First-principles data

Calculations on a complex of the O vacancy and the O vacancy in hafnium zirconate (HfZrO$_{4}$) (Pc) (polar orthorhombic phase, Hf and Zr in alternate (001) planes, charge -2, on the O site with 2 Hf at 2.04 to 2.13 Å and 1 Zr at 2.17 Å and the O site with 2 Hf at 2.13 to 2.25 Å and 2 Zr at 2.13 to 2.26 Å, atom: O with 2 Hf at 2.06 to 2.15 Å and 2 Zr at 2.06 to 2.82 Å, 4.4 Å from the defect) with r²SCAN (remark: the vacancy's electrons may be shared out unevenly) yield a ground-state Bader charge of O of -1.31 e and a defect-induced change in the Bader charge on oxygen of 0.03 e.
Calculations on gaseous ReCp(CO)2(OH2) with PBE0-D3(BJ) yield a molecular dipole of 4.77 D, a HOMO eigenvalue of -5.66 eV, a calculated H-L gap of 4.29 eV, a zero-point vibrational energy of 335.1 kJ/mol, a standard molar entropy at 298 K of 446 J/(mol K) and a strongest infrared absorption peak, harmonic wavenumber of 1973 cm⁻¹.
Calculations on a surface Ta vacancy on Si/Ta-terminated Ta$_{2}$Si(110) (CuAl$_{2}$ structure) (bulk-truncated surface, most stable termination) with RPBE (remark: the same calculation in r2SCAN missed its lab check on pure metals' adatoms; a lower path may exist; this ideal face wouldn't be stable in equilibrium) yield a diffusion barrier E$_{m}$ perpendicular to [001] of 4.70 eV.
Calculations on titanium-doped ZrO$_{2}$ in the polar Pca2_1 phase, Ti on 6.25% of cation sites (uniform switching through the tetragonal structure, (001) film, ε$_{biax}$ = 0%, one quasirandom Zr$_{30}$Ti$_{2}$O$_{64}$ cell) with PBEsol (remark: not checked against measurements) yield a ferroelectric switching barrier of 41.5 meV per formula unit, a relative energy of the reversed state (initial state = 0, dopants not redistributed) of 2.5 meV per formula unit and a half of the polarisation reversal 2P_s along the c-axis of 53.7 μC cm⁻².
Calculations on the gas-phase dissociation InCpMe2⁻ (rearranged) → InMe2⁻ + Cp with ωB97M-V//ωB97X-D3(BJ) (remark: not checked against measurements) yield an E$_{diss}$ at 0 K of 1.88 eV.
Calculations on a free-standing 0.64 nm thick (100) film of titanium(III) nitride (TiN) (Fm$\bar{3}$m) (thickness 3 ML, temperature 300 K, current direction [001]) with RPBE on rescaled r2SCAN geometries (remark: not checked against measurements) yield a width-normalized ballistic conductance at ΔE$_{F}$ = -0.2 eV of 8.64 G₀/nm, a width-normalized ballistic conductance at ΔE$_{F}$ = -0.1 eV of 8.81 G₀/nm, a width-normalized ballistic conductance at ΔE$_{F}$ = +0.1 eV of 8.90 G₀/nm and a width-normalized ballistic conductance at ΔE$_{F}$ = +0.2 eV of 9.09 G₀/nm.
With r²SCAN, we obtain for a Zn atom (bonded to 4 O; 3.08 Å from the defect) at interstitial H (charge +1; as a hydroxyl; nearest metals Ga at 2.4 Å, Ga at 2.5 Å, Zn at 2.9 Å, Zn at 3.1 Å and Ga at 3.2 Å) in low-density amorphous InGaZnO$_{4}$ (5.24 g/cm³) (remark: such values missed their lab check; a learned potential made the glass) a C_Q (e²qQ/h) of ⁶⁷Zn of 17.4 MHz and an asymmetry parameter of the nuclear quadrupole interaction of 0.80.
With rev-vdW-DF2, we obtain for the reaction WOCl4(g) + 4 SiH3N(CH3)2(g) → WSi2(s) + 3 CH3NCH2(g) + 2 SiCl2(g) + HCN(g) + CO(g) + 10 H2(g) (remark: this method missed its lab check, putting depositions too far uphill) a reaction energy (electronic) of 8.38 eV, a reaction free energy at 200 °C with each gas at 1 bar of -0.48 eV, a reaction free energy at 300 °C with each gas at 1 bar of -2.01 eV and a reaction free energy at 400 °C with each gas at 1 bar of -3.56 eV.
Calculations on the hcp Ru twin boundary with twin plane (43$\bar{7}$1) with r2SCAN + Landauer transport (remark: this method missed its lab check) yield a RA of 0.400 fΩ m², an average probability of electron reflection of 37.3 % and an area-normalized Landauer conductance of 0.9329 ×10¹⁵ S/m².
With PBEsol, we obtain for the band of the O-H stretch of OH bonded to Si (2 modes per cell) at the reacting site before the step O-H* + SiCl4 → O-SiCl3* + HCl on amorphous SiO2 with 4.1 OH per nm² (1.5 nm² cell) (remark: one small patch, and a learned potential made the glass) an average length of the bonds undergoing the stretching vibration of 0.970 Å.
With DD-PBE0 + transition-state theory with r2SCAN prefactors, we obtain for interstitial H in amorphous In-Ga oxide (In:Ga = 3:1) (180-atom sample no. 2) (remark: a learned potential made the glass; the activation energy is too high, to judge by measurements) an activation energy of the defect's diffusivity at charge +1, 100 to 400 °C of 1.20 eV and a log10 of the frequency factor D$_{0}$ for diffusion in cm²/s, charge +1, 100–400 °C of -1.9.
Calculations on elemental tantalum (Ta) (Im$\bar{3}$m) (stretched along [100], otherwise unconstrained) with r²SCAN (remark: this method missed its lab check) yield a theoretical tensile strength, taken at the first true-stress peak of 13.8 GPa and a theoretical strength as a fraction of the modulus of elasticity E of 0.099.
With HSE06, we obtain for Ir on Si's site in 3C-SiC (F-43m) (in its lowest form at each charge) (remark: not checked against measurements) an isotropic elastic dipole in charge state +1 with the Fermi level at the VBM (positive for lattice expansion) of 7.6 eV.
With unimolecular rate theory on CCSD(T)//PBE0-D3(BJ), we obtain for gaseous N2O (10 Pa diluted in 100 Pa N$_{2}$) (remark: the same calculation in ωB97M-V missed its lab check on main-group rates; the fastest channel needs a change of spin, so may be far slower) a log k upper limit (base 10, k in s⁻¹) for total one-step unimolecular decomposition at 100 °C of -11.8, a log k upper limit (base 10, k in s⁻¹) for total one-step unimolecular decomposition at 200 °C of -7.4, a log k upper limit (base 10, k in s⁻¹) for total one-step unimolecular decomposition at 300 °C of -4.6, a log k upper limit (base 10, k in s⁻¹) for total one-step unimolecular decomposition at 400 °C of -2.6 and a T(k$_{tot}$,upper = 0.01 s⁻¹) for one-step unimolecular decomposition of 435 °C.
Calculations on SiMe2(NMe2)2 adsorbed on bare α-Al2O3(0001) (coverage 0.73 per nm², intact) with r2SCAN+rVV10 (remark: not checked against measurements; at best metastable, as a reacted form is lower in r2SCAN+rVV10) yield a ΔE$_{ads}$ (negative means binding) of -2.51 eV.
Calculations on vacancy-compensated Nd-doped ZrO$_{2}$ (monoclinic, P21/c) with 18.8% Nd on cation sites and 4.69% vacancies on O sites (0 GPa, Zr$_{26}$Nd$_{6}$O$_{61}$ quasirandom supercell, single configuration) with PBEsol yield a direction-averaged clamped-strain static permittivity of 21.4, a smallest principal static relative permittivity, strain-clamped of 18.8, a median principal value of the static relative permittivity tensor, constant strain of 21.8 and a largest principal static ε$_{r}$ at constant strain of 23.7.
Calculations on thermal ALD of NiSi2 on Si-terminated NiSi2(111) from Ni(dmap)2, then SiCl4, then H2 (doses: 10 Pa for 2 s then 100 Pa for 10 s then 100 Pa for 10 s, with 5 s purges, dmap: 1-dimethylamino-2-propoxide) with a mean-field microkinetic model on RPBE//rev-vdW-DF2 (worse than guessing on published processes) (remark: this model missed its lab check; growth from the precursor alone may be false; the model has no sink for the precursor's carbon, so any that stays limits growth; some by-products' volatility is assumed; saturation is unsure, as dense layers rebuild the surface; no growth of NiSi2; that may be false, as this functional puts deposition too far uphill) yield a net Ni atom uptake per ALD cycle at 100 °C of 0.00 atoms/nm², a net Si atom uptake per ALD cycle at 100 °C of 0.00 atoms/nm², a net Ni atom uptake per ALD cycle at 200 °C of 0.00 atoms/nm², a net Si atom uptake per ALD cycle at 200 °C of 0.00 atoms/nm², a net Ni atom uptake per ALD cycle at 300 °C of 0.00 atoms/nm² and a net Si atom uptake per ALD cycle at 300 °C of 0.00 atoms/nm².
With RPBE//rev-vdW-DF2, we obtain for the reaction CH3CH2CH3* → CH3CH2CH2* + H* on Si-terminated TaSi2(10-12) an E$_{TS}$ relative to the gas-phase reactant of 1.69 eV.
Calculations on the aqueous reaction H2O2 + GeH2(GeH3)2 → H2O + GeH2(GeH3)(OGeH3) (undissociated molecules at 1 mol/L in pure water, no explicit solvent) with ωB97M-V/SMD//B3LYP-D4 (remark: checked against only a few measurements) yield a G(products) − G(reactants) at 25 °C of -341.5 kJ/mol and a change in electronic energy on reaction of -354.6 kJ/mol.
Calculations on wurtzite-type AlN with gadolinium substituted on 41.7% of the cation sites (σ = 0, monodomain, single SQS configuration, Al$_{28}$Gd$_{20}$N$_{48}$) with r2SCAN+rVV10 (remark: not checked against measurements) yield an elastic stiffness constant C$_{11}$ of 215 GPa, an elastic stiffness constant C$_{12}$ of 116 GPa, an elastic stiffness constant C$_{13}$ of 118 GPa, an elastic stiffness constant C$_{33}$ of 210 GPa and an elastic stiffness constant C$_{44}$ of 59 GPa.
Calculations on AlH3 adsorbed on W(110) with optB88-vdW//rev-vdW-DF2 (remark: the same calculation in rev-vdW-DF2 missed its lab check on binding energies) yield a ΔG$_{ads}$ (harmonic approximation, 200 °C, 10 Pa) of -2.16 eV, a ΔG$_{ads}$ (harmonic approximation, 300 °C, 10 Pa) of -1.92 eV and a ΔG$_{ads}$ (harmonic approximation, 400 °C, 10 Pa) of -1.69 eV.
With LDA, we obtain for α-In$_{2}$Se$_{3}$-like monolayer Ga$_{2}$S$_{3}$ (at +2% biaxial strain, in a form with sixfold metals and the middle anion moved along a lattice vector, on the polar form's lattice) (remark: not checked against measurements) an energy difference ΔE with respect to the polar phase of 107.76 meV per 5-atom cell.
With HSE06, we obtain for an O vacancy in a stack of amorphous Al2O3 between TiN(001) electrodes (7.1 Å from the electrode's outer plane at interface 1, in the amorphous Al2O3, at a site bonded to 3 Al, 8.6×10¹³ per cm²) (remark: one site in one model; another charge is nearly as low) a stable charge state for E$_{F}$ at the electrode Fermi level of 0.00 e, a Bader charge transfer from defect to electrode, in electrons gained by the electrode of -0.08 and a shortest Al-Al distance across the vacancy of 3.16 Å.
With r²SCAN, we obtain for Ge-substituted Hf$_{0.5}$Zr$_{0.5}$O$_{2}$ (monoclinic, P21/c) with a Ge cation fraction of 6.25% (polar-phase (111) in-plane lattice, ε$_{∥}$ = +2%, this phase in its lowest-energy epitaxial orientation, single quasirandom Hf$_{15}$Zr$_{15}$Ge$_{2}$O$_{64}$ supercell) (remark: not checked against measurements) a pseudocubic lattice parameter, shortest axis of 4.963 Å, a b$_{pc}$ (a$_{pc}$ ≤ b$_{pc}$ ≤ c$_{pc}$) of 5.168 Å and a length of the longest pseudocubic cell edge of 5.292 Å.
Calculations on an ordered monolayer of the carboxylic acid C13H26O2 (R-COOH → RCOO* + ½ H2, R = dodecyl) on clean Mo(110) single-crystal surface with optB88-vdW on rev-vdW-DF2 geometries (remark: not checked against measurements; a small difference, which magnifies errors; at one density or more, a carboxylate has bent over, and binds through its carbon too) yield a grafting energy per additional molecule between grafting densities of 3.58 and 4.09 nm⁻² (negative = favourable) of -3.3 eV and a grafting energy per additional molecule between grafting densities of 4.09 and 4.77 nm⁻² (negative = favourable) of -3.7 eV.
Calculations on the reaction O-H* + Hf(NMe2)4 → O-Hf(NMe2)3* + HNMe2 (Hf(NMe2)4 = tetrakis(dimethylamido)hafnium) at a full inhibitor layer of methoxytrimethylsilane (bound by SiMe3(OMe) + H* → SiC3H9* + CH4O; 2.5 per nm²), less one molecule per cell, on amorphous HfO$_{2}$ with 6.7 OH per 100 Å² of surface (1.19 nm² supercell) with optB88-vdW//r2SCAN+rVV10 (remark: not checked against measurements; from a constrained structure, not a true saddle; one patch of a glass that a learned potential made) yield a TS energy relative to separated reactants of -1.10 eV and a ΔE$_{TS}$ = E$_{TS}$(with inhibitor) − E$_{TS}$(without inhibitor), best site on each surface of 0.91 eV.
With RPBE on PBEsol geometries, we obtain for Cr on Al's site at the 1/2⟨110⟩ edge dislocation in aluminium (Al) (Fm$\bar{3}$m) (Burgers vector b = 1/2⟨110⟩, ξ = ⟨112⟩, glide on (111), linear defect density of 1 per 9.8 Å) (remark: the same calculation in r2SCAN missed its lab check) a segregation energy to the dislocation, sign chosen so that positive means attraction of 0.03 eV.
Calculations on RhCl(CO) adsorbed on Rh(111) precovered with 7.9 O per nm² (1.01 nm² cell) with optB88-vdW//rev-vdW-DF2 (remark: the same calculation in rev-vdW-DF2 missed its lab check on clean surfaces; the layer rearranges into a higher form than its reference, and a lower one may exist; the search may have missed a lower arrangement of the layer) yield an energy of formation from Rh(s), CH$_{4}$(g), H$_{2}$O(g), HCl(g) and H$_{2}$(g) of 1.93 eV and a weakening of adsorption relative to the clean surface (positive if weaker) of 1.68 eV.
Calculations on an SnS-type monolayer of GeSe (at +4% biaxial strain, in a form with the polar displacement turned along the zigzag axis, on the polar form's lattice) with PBEsol (remark: not checked against measurements) yield an E − E$_{polar}$ of 50.99 meV per 4-atom cell.
With HSE06 (partly with r2SCAN force constants) + T-matrix and Boltzmann transport, we obtain for Sn on P's site in zinc-blende InP (F-43m) (charge -1, no free-carrier scattering) (remark: the same calculation in r2SCAN missed its lab check on dopants that give free carriers; the defect's scattering is probably a little low) a defect concentration n$_{d}$ that lowers κ$_{L}$ by 10% at 300 K of 1.6e+18 per cm³ and a defect concentration n$_{d}$ that lowers κ$_{L}$ by 50% at 300 K of 4.2e+19 per cm³.
With r2SCAN+rVV10, we obtain for a superlattice built from repeated rutile TiO$_{2}$/SnO$_{2}$ (110) bilayers (period of 2 + 2 cation planes, relaxed to zero stress) (remark: not checked against measurements) an E − [0.5 E(rutile TiO$_{2}$) + 0.5 E(rutile SnO$_{2}$)] of 91.1 meV per formula unit.
Calculations on Sn substituting for one Ni atom at a depth of 0.3 Å in Ni/Si-terminated NiSi(111) (cell edges b₀ < a₀ < c₀, Sn sits off the site in the optimized structure) with r2SCAN+rVV10 on rescaled rev-vdW-DF2 geometries (remark: the same calculation in rev-vdW-DF2 missed its lab check on pure metals; metastable, as the impurity lies lower away from the site; reference state: metastable, as a structure with a displaced host atom lies over 1 eV lower) yield a segregation energy relative to the equivalent site 4.0 Å below the surface (negative if this site is favored) of -3.23 eV.